Simulation summary

formula	symmetry	method	result
AgCuFe₂O₄	P6̄m2	PBEsol+DMFT	computed band gap 2.15 eV
MgCdHg₂Te₄	R3m	GGA-PBEsol	computed smallest direct gap 0.227 eV